Relaxed structures from a DFT study of N on O's site in Si2N2O (Cmc21)

They can include metastable forms and reference structures, such as a clean host or a free molecule. Learned potentials proposed many of the starting structures, and made any amorphous part.

A periodic cell (N65O31Si64, charge -1), relaxed in HSE06:
160
Lattice="4.4423 8.2515 -9.7118 -4.4423 -8.2515 -9.7118 -13.327 -2.7505 0" pbc="T T T"
N -1.952 -0.678 -18.666
Si -11.755 -3.566 -16.995
Si -10.436 -0.819 -16.995
Si -7.312 -0.839 -16.998
Si -1.577 -0.814 -16.993
O -13.33 -3.882 -16.756
O -8.87 -1.218 -16.784
N -11.374 -2.062 -16.24
N -6.376 -2.071 -16.238
N -2.49 -2.068 -16.238
N -6.966 0.676 -16.237
N -1.962 0.689 -16.239
Si -10.461 -4.671 -14.572
Si -7.312 -4.677 -14.567
Si -11.757 -1.913 -14.573
Si -6.009 -1.929 -14.565
Si -2.863 -1.922 -14.565
Si -10.437 0.831 -14.578
Si -7.314 0.819 -14.558
Si -1.577 0.839 -14.571
O -8.886 -4.358 -14.335
O -4.437 -1.615 -14.324
O -8.871 1.135 -14.261
O -0.003 1.133 -14.319
N -10.839 -6.179 -13.816
N -11.376 -3.425 -13.815
N -6.392 -3.435 -13.81
N -2.484 -3.429 -13.809
N -10.834 -0.677 -13.814
N -6.925 -0.687 -13.808
N -1.953 -0.673 -13.812
N -6.388 2.064 -13.812
N -2.501 2.077 -13.813
Si -1.574 4.673 -12.152
Si 1.575 4.673 -12.151
Si -10.462 -6.329 -12.146
Si -7.314 -6.327 -12.139
Si -11.757 -3.574 -12.146
Si -6.015 -3.58 -12.134
Si -2.865 -3.576 -12.135
Si -10.456 -0.824 -12.146
Si -7.307 -0.832 -12.136
Si -1.579 -0.825 -12.139
Si -6.015 1.924 -12.139
Si -2.87 1.929 -12.143
O -8.889 -6.64 -11.907
O -13.33 -3.887 -11.906
O -4.44 -3.899 -11.912
O -8.883 -1.143 -11.903
O -4.443 1.613 -11.894
O 0.001 4.358 -11.911
N -15.274 -7.573 -11.383
N -11.372 -7.577 -11.388
N -10.846 -4.824 -11.388
N -6.935 -4.824 -11.382
N -11.374 -2.071 -11.386
N -6.39 -2.074 -11.381
N -2.492 -2.07 -11.382
N -10.839 0.678 -11.383
N -6.932 0.678 -11.384
N -1.953 0.683 -11.384
N -6.4 3.43 -11.384
N -2.488 3.431 -11.381
N 1.951 6.177 -11.382
Si -16.197 -10.167 -9.71
Si -14.905 -7.417 -9.703
Si -11.754 -7.43 -9.717
Si -6.023 -7.418 -9.71
Si -10.463 -4.677 -9.716
Si -7.31 -4.666 -9.703
Si -11.756 -1.922 -9.715
Si -6.014 -1.939 -9.698
Si -2.868 -1.937 -9.699
Si -10.457 0.827 -9.715
Si -7.309 0.822 -9.711
Si -1.576 0.823 -9.712
Si -6.02 3.58 -9.713
Si -2.87 3.578 -9.714
Si -1.569 6.326 -9.715
Si 1.578 6.328 -9.713
O -13.322 -7.125 -9.487
O -4.446 -7.112 -9.488
O -8.894 -4.367 -9.491
O -4.441 -1.599 -9.49
O -8.884 1.143 -9.48
O -0.001 1.147 -9.482
O -4.444 3.895 -9.48
O 0.004 6.636 -9.474
N -15.27 -8.934 -8.957
N -11.362 -8.93 -8.954
N -10.85 -6.179 -8.956
N -6.952 -6.185 -8.956
N -11.372 -3.426 -8.957
N -6.414 -3.426 -8.951
N -2.471 -3.424 -8.952
N -10.842 -0.676 -8.956
N -6.933 -0.679 -8.957
N -1.948 -0.678 -8.956
N -6.394 2.073 -8.957
N -2.493 2.073 -8.955
N -6.938 4.824 -8.956
N -1.952 4.821 -8.954
N 1.957 4.823 -8.953
Si -10.471 -6.341 -7.285
Si -7.343 -6.319 -7.282
Si -11.745 -3.578 -7.285
Si -5.964 -3.624 -7.261
Si -2.921 -3.622 -7.261
Si -10.461 -0.823 -7.285
Si -7.31 -0.84 -7.284
Si -1.57 -0.841 -7.283
Si -6.019 1.924 -7.285
Si -2.868 1.92 -7.284
Si -1.57 4.673 -7.284
Si 1.576 4.678 -7.283
O -8.91 -6.711 -7.065
O -13.314 -3.882 -7.053
O -8.892 -1.128 -7.057
O 0.004 4.353 -7.051
O -4.444 1.616 -7.047
N -4.442 -4.042 -6.924
N -15.151 -7.554 -6.544
N -10.825 -4.825 -6.526
N -7.063 -4.802 -6.544
N -11.372 -2.071 -6.525
N -6.421 -2.079 -6.53
N -2.461 -2.079 -6.529
N -10.839 0.681 -6.524
N -6.937 0.681 -6.533
N -1.948 0.679 -6.531
N -6.397 3.434 -6.531
N -2.49 3.43 -6.527
Si -7.338 -4.666 -4.867
Si -11.761 -1.924 -4.856
Si -6.006 -1.941 -4.881
Si -2.874 -1.94 -4.88
Si -10.455 0.824 -4.854
Si -7.306 0.817 -4.861
Si -1.58 0.818 -4.858
Si -10.462 -4.676 -4.849
O -8.905 -4.351 -4.559
O -4.441 -1.607 -4.607
O -8.881 1.134 -4.619
O -0.006 1.148 -4.622
N -11.396 -3.434 -4.102
N -6.413 -3.43 -4.099
N -2.472 -3.43 -4.098
N -10.838 -0.682 -4.098
N -6.921 -0.683 -4.105
N -1.959 -0.684 -4.102
N -2.496 2.068 -4.101
Si -11.762 -3.575 -2.427
Si -10.454 -0.826 -2.426
Si -7.305 -0.832 -2.44
Si -1.582 -0.828 -2.434
O -13.334 -3.889 -2.186
O -8.88 -1.147 -2.2
N -11.375 -2.071 -1.671
N -6.391 -2.074 -1.672
N -1.959 0.677 -1.671

A periodic cell (N65O31Si64, net moment 1 μB), relaxed in HSE06:
160
Lattice="4.4423 8.2515 -9.7118 -4.4423 -8.2515 -9.7118 -13.327 -2.7505 0" pbc="T T T"
N -1.946 -0.675 -18.67
Si -11.757 -3.575 -16.998
Si -10.455 -0.827 -16.994
Si -7.31 -0.824 -16.997
Si -1.573 -0.822 -16.998
O -13.329 -3.891 -16.757
O -8.882 -1.145 -16.756
N -11.377 -2.07 -16.239
N -6.387 -2.066 -16.243
N -2.494 -2.066 -16.244
N -6.935 0.683 -16.241
N -1.95 0.683 -16.24
Si -10.466 -4.673 -14.571
Si -7.324 -4.676 -14.578
Si -11.755 -1.92 -14.569
Si -6.018 -1.916 -14.571
Si -2.864 -1.916 -14.572
Si -10.456 0.83 -14.568
Si -7.311 0.834 -14.57
Si -1.573 0.834 -14.569
O -8.894 -4.36 -14.339
O -4.441 -1.623 -14.331
O -8.884 1.148 -14.33
O 0 1.151 -14.331
N -10.841 -6.177 -13.811
N -11.379 -3.427 -13.812
N -6.434 -3.412 -13.819
N -2.449 -3.412 -13.819
N -10.836 -0.676 -13.813
N -6.929 -0.669 -13.812
N -1.952 -0.671 -13.812
N -6.392 2.078 -13.813
N -2.494 2.076 -13.812
Si -10.465 -6.329 -12.14
Si -7.327 -6.332 -12.14
N -4.441 -4.079 -12.097
Si -11.751 -3.575 -12.14
Si -6.065 -3.594 -12.149
Si -2.818 -3.594 -12.149
Si -10.458 -0.823 -12.142
Si -7.312 -0.824 -12.143
Si -1.57 -0.825 -12.142
Si -6.016 1.928 -12.142
Si -2.871 1.926 -12.141
Si -1.569 4.675 -12.141
Si 1.575 4.677 -12.141
O -8.897 -6.668 -11.908
O -13.324 -3.89 -11.905
O -8.885 -1.14 -11.909
O -4.443 1.611 -11.903
O 0.003 4.355 -11.904
N -15.218 -7.569 -11.374
N -11.391 -7.57 -11.382
N -10.83 -4.819 -11.382
N -6.993 -4.818 -11.375
N -11.376 -2.068 -11.384
N -6.406 -2.077 -11.385
N -2.475 -2.077 -11.384
N -10.832 0.683 -11.384
N -6.933 0.682 -11.385
N -1.953 0.68 -11.385
N -6.394 3.434 -11.385
N -2.492 3.433 -11.385
N 1.951 6.185 -11.385
Si -16.198 -10.169 -9.712
Si -14.88 -7.424 -9.699
Si -11.749 -7.424 -9.707
Si -6.016 -7.417 -9.713
Si -10.464 -4.67 -9.708
Si -7.333 -4.67 -9.7
Si -11.759 -1.92 -9.714
Si -6.017 -1.926 -9.719
Si -2.864 -1.926 -9.718
Si -10.455 0.829 -9.713
Si -7.309 0.828 -9.714
Si -1.576 0.829 -9.714
Si -6.016 3.582 -9.714
Si -2.871 3.581 -9.714
Si -1.567 6.329 -9.712
Si 1.576 6.332 -9.713
O -4.443 -7.096 -9.475
O -4.44 -1.618 -9.491
O -8.882 1.142 -9.474
O -0.004 1.152 -9.478
O -4.443 3.901 -9.475
O 0.005 6.647 -9.47
O -13.315 -7.102 -9.435
O -8.898 -4.342 -9.441
N -15.273 -8.931 -8.953
N -11.372 -8.932 -8.956
N -10.827 -6.18 -8.956
N -6.943 -6.179 -8.954
N -11.39 -3.428 -8.957
N -6.392 -3.432 -8.958
N -2.49 -3.432 -8.957
N -10.835 -0.679 -8.959
N -6.928 -0.678 -8.958
N -1.953 -0.678 -8.956
N -6.392 2.074 -8.958
N -2.497 2.072 -8.959
N -6.938 4.825 -8.957
N -1.947 4.822 -8.957
N 1.954 4.824 -8.957
Si -10.456 -6.324 -7.283
Si -7.314 -6.326 -7.282
Si -11.759 -3.573 -7.283
Si -6.013 -3.577 -7.286
Si -2.868 -3.577 -7.285
Si -10.455 -0.827 -7.289
Si -7.308 -0.827 -7.287
Si -1.575 -0.824 -7.284
Si -6.016 1.925 -7.287
Si -2.871 1.925 -7.288
Si -1.57 4.676 -7.286
Si 1.574 4.677 -7.287
O -8.882 -1.144 -7.052
O -8.885 -6.642 -7.037
O -13.33 -3.89 -7.042
O -4.441 -3.896 -7.049
O -4.444 1.611 -7.047
O 0.002 4.357 -7.046
N -15.275 -7.571 -6.528
N -10.837 -4.817 -6.528
N -6.934 -4.819 -6.528
N -11.376 -2.067 -6.528
N -6.389 -2.071 -6.529
N -2.492 -2.07 -6.529
N -10.832 0.681 -6.534
N -6.929 0.678 -6.53
N -1.954 0.682 -6.528
N -6.399 3.43 -6.53
N -2.493 3.432 -6.533
Si -10.458 -4.666 -4.857
Si -7.313 -4.669 -4.857
Si -11.756 -1.916 -4.856
Si -6.01 -1.923 -4.858
Si -2.866 -1.92 -4.857
Si -10.447 0.824 -4.866
Si -7.304 0.824 -4.859
Si -1.574 0.834 -4.856
O -8.885 -4.349 -4.62
O -4.439 -1.605 -4.62
O -8.876 1.135 -4.626
O -0.002 1.147 -4.626
N -11.378 -3.423 -4.099
N -6.39 -3.428 -4.1
N -2.489 -3.426 -4.1
N -10.831 -0.675 -4.099
N -6.925 -0.678 -4.099
N -1.95 -0.674 -4.1
N -2.501 2.075 -4.1
Si -11.755 -3.572 -2.429
Si -10.445 -0.832 -2.429
Si -7.308 -0.83 -2.429
Si -1.573 -0.821 -2.429
O -13.328 -3.887 -2.188
O -8.876 -1.172 -2.201
N -11.376 -2.066 -1.671
N -6.382 -2.068 -1.672
N -1.954 0.685 -1.672

A periodic cell (N65O31Si64, charge -1), relaxed in HSE06:
160
Lattice="4.4423 8.2515 -9.7118 -4.4423 -8.2515 -9.7118 -13.327 -2.7505 0" pbc="T T T"
N -1.953 -0.682 -18.668
Si -11.747 -3.587 -16.995
Si -10.463 -0.83 -16.998
Si -7.316 -0.828 -17
Si -1.572 -0.838 -16.994
O -13.323 -3.893 -16.773
O -8.889 -1.138 -16.759
N -11.376 -2.076 -16.239
N -6.408 -2.075 -16.239
N -2.499 -2.071 -16.241
N -6.933 0.676 -16.238
N -1.947 0.674 -16.24
Si -10.426 -4.686 -14.566
Si -7.299 -4.664 -14.569
Si -11.75 -1.94 -14.566
Si -6.015 -1.915 -14.57
Si -2.892 -1.935 -14.568
Si -10.461 0.82 -14.568
Si -7.315 0.825 -14.568
Si -1.572 0.812 -14.568
O -4.457 -1.536 -14.357
O -8.859 -4.294 -14.349
O -8.889 1.144 -14.336
O 0.003 1.128 -14.328
N -10.706 -6.203 -13.828
N -2.619 -3.452 -13.828
N -11.365 -3.443 -13.811
N -6.362 -3.43 -13.81
N -10.837 -0.686 -13.811
N -6.952 -0.683 -13.811
N -1.953 -0.692 -13.813
N -6.395 2.068 -13.812
N -2.488 2.064 -13.815
Si -10.432 -6.339 -12.152
Si -2.89 -3.585 -12.151
Si -7.307 -6.329 -12.134
Si -11.75 -3.593 -12.144
Si -6.014 -3.573 -12.131
Si -10.464 -0.831 -12.138
Si -7.319 -0.824 -12.137
Si -1.57 -0.841 -12.146
Si -6.016 1.923 -12.14
Si -2.867 1.917 -12.144
Si -1.579 4.681 -12.146
Si 1.57 4.674 -12.138
O -13.324 -3.887 -11.892
O -8.89 -1.139 -11.897
O -4.442 1.604 -11.908
O -0.004 4.364 -11.903
O -8.865 -6.654 -11.844
O -4.457 -3.889 -11.833
N -15.298 -7.575 -11.383
N -11.356 -7.576 -11.383
N -10.826 -4.83 -11.386
N -6.94 -4.818 -11.385
N -11.374 -2.081 -11.384
N -6.402 -2.067 -11.381
N -2.493 -2.077 -11.387
N -10.844 0.675 -11.382
N -6.936 0.681 -11.382
N -1.951 0.672 -11.388
N -6.389 3.43 -11.385
N -2.488 3.425 -11.389
N 1.954 6.18 -11.383
Si -16.188 -10.178 -9.719
Si -14.902 -7.427 -9.724
Si -11.753 -7.427 -9.725
Si -6.007 -7.43 -9.712
Si -10.457 -4.682 -9.716
Si -7.312 -4.677 -9.712
Si -11.748 -1.929 -9.712
Si -6.02 -1.922 -9.709
Si -2.871 -1.93 -9.719
Si -10.462 0.823 -9.708
Si -7.313 0.826 -9.707
Si -1.57 0.821 -9.719
Si -6.013 3.573 -9.712
Si -2.865 3.575 -9.718
Si -1.58 6.33 -9.724
Si 1.57 6.324 -9.711
O -13.328 -7.112 -9.485
O -4.435 -7.116 -9.471
O -8.884 -4.367 -9.467
O -4.444 -1.611 -9.476
O -8.888 1.145 -9.484
O 0.003 1.133 -9.479
O -4.438 3.887 -9.48
O -0.005 6.644 -9.485
N -15.278 -8.931 -8.955
N -11.379 -8.931 -8.956
N -10.839 -6.185 -8.954
N -6.927 -6.184 -8.957
N -11.374 -3.437 -8.957
N -6.395 -3.432 -8.956
N -2.489 -3.432 -8.955
N -10.835 -0.684 -8.955
N -6.937 -0.68 -8.954
N -1.954 -0.683 -8.958
N -6.392 2.07 -8.955
N -2.481 2.071 -8.96
N -6.925 4.821 -8.956
N -1.955 4.824 -8.961
N 1.946 4.82 -8.956
Si -10.457 -6.331 -7.287
Si -7.308 -6.334 -7.286
Si -11.751 -3.577 -7.285
Si -6.019 -3.575 -7.284
Si -2.87 -3.581 -7.288
Si -10.459 -0.817 -7.272
Si -7.313 -0.815 -7.271
Si -1.572 -0.831 -7.288
Si -6.017 1.912 -7.276
Si -2.864 1.924 -7.289
Si -1.574 4.677 -7.29
Si 1.578 4.663 -7.276
O -8.883 -6.649 -7.053
O -13.326 -3.901 -7.055
O -4.443 -3.897 -7.053
O -8.886 -1.155 -7.063
O -4.434 1.614 -7.064
O -0.005 4.371 -7.059
N -15.284 -7.577 -6.526
N -10.835 -4.826 -6.528
N -6.933 -4.827 -6.53
N -11.379 -2.076 -6.529
N -6.394 -2.075 -6.529
N -2.485 -2.078 -6.528
N -10.856 0.671 -6.524
N -6.913 0.672 -6.524
N -1.955 0.673 -6.53
N -6.376 3.431 -6.529
N -2.477 3.425 -6.528
Si -10.46 -4.674 -4.857
Si -7.308 -4.678 -4.858
Si -11.757 -1.913 -4.856
Si -6.018 -1.914 -4.857
Si -2.867 -1.93 -4.858
Si -1.583 0.824 -4.858
Si -10.407 0.868 -4.834
Si -7.363 0.87 -4.833
O -8.884 -4.369 -4.62
O -4.435 -1.625 -4.63
O -0.013 1.129 -4.626
N -8.885 1.289 -4.497
N -11.38 -3.432 -4.104
N -6.39 -3.435 -4.106
N -2.489 -3.435 -4.097
N -10.866 -0.675 -4.102
N -6.907 -0.675 -4.102
N -1.955 -0.683 -4.098
N -2.502 2.072 -4.099
Si -10.453 -0.813 -2.453
Si -7.321 -0.813 -2.454
Si -11.747 -3.572 -2.431
Si -1.566 -0.829 -2.429
O -13.321 -3.901 -2.194
O -8.887 -1.147 -2.18
N -11.368 -2.07 -1.675
N -6.407 -2.07 -1.678
N -1.931 0.681 -1.675
